First-principles data

Within MGGAC, BePbPAs (space group I212121) is found to have a theoretical band gap of 0.54 eV.
MgVN2 (space group R-3m) was studied in MS1, where its volume equals 9.2 Å³/atom.